When Sc$_5$Hf$_2$N$_7$ (C2/m) is calculated with DFT (r2SCAN), the shear modulus is 183 GPa and the Young's modulus is 435 GPa.
When Ba$_2$HfTaO$_6$ (Fm$\bar{3}$m) is calculated with r2SCAN+rVV10, the shear modulus is 101 GPa and the Young's modulus is 257 GPa.
We ran DFT (r2SCAN) on ScHf3Os4 (Im-3m) and found that its shear modulus is 121 GPa and its Young's modulus is 307 GPa.
We ran DFT (r2SCAN) on V$_4$P$_3$N (P6$_3$/mmc) and found that its shear modulus is 134 GPa and its Young's modulus is 321 GPa.
We ran r2SCAN+rVV10 on orthorhombic SiAs2 (Pbam) (no spin) and found that its shear modulus is 17.9 GPa and its Young's modulus is 43.5 GPa.
When BiGaO$_3$ (R3c) is calculated with DFT (r2SCAN), the shear modulus is 39 GPa and the Young's modulus is 106 GPa.
When CdGa2SnP4 (P-42m) is calculated with r2SCAN+rVV10, the shear modulus is 41 GPa and the Young's modulus is 105 GPa.
We ran r2SCAN+U on strontium copper tellurate (I4/m) and found that its shear modulus is 55 GPa and its Young's modulus is 146 GPa.
When Hf5Si3 (I4/mcm) is calculated with DFT (PBEsol), the shear modulus is 87 GPa and the Young's modulus is 217 GPa.
When LaZn$_2$Ga$_2$ (I4/mmm) is calculated with DFT (PBEsol), the shear modulus is 52 GPa and the Young's modulus is 130 GPa.
When Y$_2$Fe$_3$Al (R$\bar{3}$m) is calculated with DFT (r2SCAN), the shear modulus is 56 GPa and the Young's modulus is 137 GPa.
When Nb$_3$O$_5$F$_4$ (C2/m) is calculated with r2SCAN+rVV10, the shear modulus is 65 GPa and the Young's modulus is 167 GPa.
We ran DFT (r2SCAN) on Li$_4$Mn$_2$As$_3$ (Imm2) and found that its shear modulus is 29 GPa and its Young's modulus is 73 GPa.
When chalcopyrite lithium gallium telluride is calculated with r2SCAN+rVV10, the shear modulus is 14 GPa and the Young's modulus is 37 GPa.
When HfZrRuPtSnTe (Pmm2) is calculated with DFT (r2SCAN), the shear modulus is 65 GPa and the Young's modulus is 169 GPa.
We ran DFT (PBEsol) on Mg$_{13}$Se$_7$S$_6$ (R$\bar{3}$) and found that its shear modulus is 48 GPa and its Young's modulus is 118 GPa.